Ta4Ga2C (Pbam), (100) surface, 7.2 Å film / DFT (r2SCAN) / computed band gap: 0.00 eV